crystal & case & method & remark & ground-state IAO charge of O [e] \\
\hline
HfO2/Si(001) interface & O atom (bonded to 1 Si at 1.63 Å and 1 Hf at 2.07 Å with an angle of 137°; 3.6 Å from the defect's centre; 0.9 Å into the amorphous HfO2 from the interface) at a Si dangling bond (backed by three Si) with added Cl (charge 0; at the interface) in a stack & HSE06 & one small model of the interface & -0.87 \\
non-crystalline Al2O3 layer over a non-crystalline InGaZnO4 underlayer & O atom (bonded to 1 Ga at 1.83 Å, 1 Al at 1.86 Å and 1 Zn at 1.98 Å; 3.0 Å from the defect's centre; 0.8 Å into the amorphous InGaZnO4 from the interface) at a Ga vacancy with added 2 H (charge -1; 2.3 Å into the amorphous InGaZnO4 from the interface) in a stack & HSE06 & one small model of the interface; includes a wider rearrangement of the stack; an unsure alignment; the passivant doesn't stay bonded at the defect & -0.96 \\